Simulation summary

gas-phase dissociative electron attachment e⁻ + Ni(OH)(dmamp) → Ni(dmamp) + OH⁻, dmamp: 1-dimethylamino-2-methyl-2-propoxo
functional: PBE0-D3(BJ)//ωB97X-D3(BJ)
remark: not checked against measurements
thermochemical threshold energy at 0 K: 2.56 eV

the gas-phase ion-pair formation e⁻ + ZrH(iPr)3 → Zr(iPr)3⁺ (rearranged) + H⁻ + e⁻
functional: ωB97M-V//ωB97X-D3(BJ)
remark: not checked against measurements
thermochemical threshold energy at 0 K: 7.31 eV

gas-phase dissociative ionization e⁻ + AlCl2(OtBu) → AlCl(OtBu) + Cl⁺ + 2 e⁻
functional: CCSD(T)//ωB97X-D3(BJ)
remark: not checked against measurements
thermochemical threshold energy at 0 K: 17.95 eV

the gas-phase ion-pair formation e⁻ + MnEt(CO)5 → MnEt(CO)4⁻ (rearranged) + CO⁺ + e⁻
functional: r2SCAN-D4//ωB97X-D3(BJ)
remark: not checked against measurements
thermochemical threshold energy at 0 K: 13.23 eV

gas-phase ion-pair formation e⁻ + Cr(CO)5(SMe2) → Cr(CO)4(SMe2)⁻ + CO⁺ + e⁻
functional: r2SCAN-D4//ωB97X-D3(BJ)
remark: not checked against measurements
thermochemical threshold energy at 0 K: 13.96 eV

gas-phase dissociative ionization e⁻ + Pd(NH2)(hfac) → Pd(NH2)⁺ + hfac + 2 e⁻, hfac: hexafluoroacetylacetonato
functional: B2GP-PLYP-D3(BJ)//ωB97X-D3(BJ)
remark: not checked against measurements
thermochemical threshold energy at 0 K: 11.25 eV

gas-phase DEA pathway from Cr(OAc)3 to the fragment anion OAc⁻ and its neutral counterpart Cr(OAc)2
functional: PBE0-D3(BJ)//ωB97X-D3(BJ)
remark: not checked against measurements
thermochemical threshold energy at 0 K: 0.34 eV

gas-phase dissociative ionization e⁻ + CoCl2(NCMe) → CoCl2⁺ + MeCN + 2 e⁻, NCMe: acetonitrile
functional: CCSD(T)//ωB97X-D3(BJ)
remark: not checked against measurements
thermochemical threshold energy at 0 K: 11.54 eV